DFT results

Within r2SCAN+U, monoclinic RaMn₂O(AsO₄)₂ [C2] is found to have a theoretical density of 4.99 g/cm^3 and an E_hull (compound itself excluded from the hull) of 23 meV/atom.
Within optB86b-vdW, hexagonal TaMoSe₂S₂ [P6̄m2] is found to have a theoretical density of 6.93 g/cm^3, an E_hull (compound itself excluded from the hull) of 1 meV/atom and a DOS at the Fermi level of 0.47 per eV per atom.
trigonal GeSiTe₃ [P3̄1m] was studied in HSE06, where its theoretical density equals 5.33 g/cm^3 and its E_hull (compound itself excluded from the hull) equals 49 meV/atom.
Within HSEsol, orthorhombic Sn₂Te₃ [Pnma] is found to have a theoretical density of 6.55 g/cm^3 and an E_hull (compound itself excluded from the hull) of 48 meV/atom.
Rb3O [P63/mcm] was studied in r2SCAN, where its theoretical density equals 2.03 g/cm^3, its E_hull (compound itself excluded from the hull) equals -3 meV/atom, its cohesive energy Ec equals 2.08 eV atom⁻¹ and its DOS at the Fermi level equals 0.42 per eV per atom.
orthorhombic Ca₂ZrO₄ [Pbam] was studied in r2SCAN, where its theoretical density equals 4.22 g/cm^3, its E_hull (compound itself excluded from the hull) equals -7 meV/atom and its cohesive energy Ec equals 6.53 eV atom⁻¹.
Within r2SCAN, tetragonal CuMnGaS₃ [I4̄2d] is found to have a theoretical density of 4.05 g/cm^3, an E_hull (compound itself excluded from the hull) of 7 meV/atom and a cohesive energy Ec of 3.98 eV atom⁻¹.
Within r2SCAN, trigonal NdAlTeO₆ [P3̄1c] is found to have a theoretical density of 5.78 g/cm^3 and an E_hull (compound itself excluded from the hull) of -15 meV/atom.
cubic Y₃GaC [Pm3̄m] was studied in r2SCAN, where its theoretical density equals 5.06 g/cm^3, its E_hull (compound itself excluded from the hull) equals 8 meV/atom, its cohesive energy Ec equals 5.17 eV atom⁻¹ and its DOS at the Fermi level equals 0.07 per eV per atom.
Within r2SCAN, Tb4RuTe [Pnma] is found to have a theoretical density of 9.05 g/cm^3, an E_hull (compound itself excluded from the hull) of 11 meV/atom and a DOS at the Fermi level of 0.69 per eV per atom.
orthorhombic CsCu₅S₃ [Pmma] was studied in r2SCAN, where its theoretical density equals 5.39 g/cm^3, its E_hull (compound itself excluded from the hull) equals 11 meV/atom and its cohesive energy Ec equals 3.70 eV atom⁻¹.
triclinic Bi₁₇W₃O₃₄ [P1] was studied in r2SCAN+U, where its theoretical density equals 8.83 g/cm^3 and its E_hull (compound itself excluded from the hull) equals 49 meV/atom.
orthorhombic SrGe₆N₈ [Imm2] was studied in r2SCAN, where its theoretical density equals 5.17 g/cm^3, its E_hull (compound itself excluded from the hull) equals -15 meV/atom and its cohesive energy Ec equals 4.55 eV atom⁻¹.
Within r2SCAN, trigonal CaAs₂O₆ [P3̄1m] is found to have a theoretical density of 4.59 g/cm^3 and a cohesive energy Ec of 4.70 eV atom⁻¹.
monoclinic LiTlCdSe₃ [Cm] was studied in r2SCAN+rVV10, where its theoretical density equals 5.68 g/cm^3, its E_hull (compound itself excluded from the hull) equals 5 meV/atom and its cohesive energy Ec equals 2.94 eV atom⁻¹.
Within r2SCAN, K2Zn6O7 [Pnnm] is found to have a theoretical density of 4.96 g/cm^3 and a cohesive energy Ec of 3.63 eV atom⁻¹.